| crystal | space group | system | functional | result |
|---|---|---|---|---|
| B2 W₀.₅Mo₀.₅ | Pm3̄m | uniaxial strain ε = -1.5% along [111] | PET-OMAD-S (machine-learned potential) | E_strained − E_unstrained 3.025 meV/atom; uniaxial stress σ (positive in tension) -4.316 GPa |
| WO3 | P4/nmm | +0.8% biaxial strain in the (001) plane | WC | E_strained − E_unstrained 2.726 meV/atom; avg. in-plane stress (+ = tension) 3.733 GPa |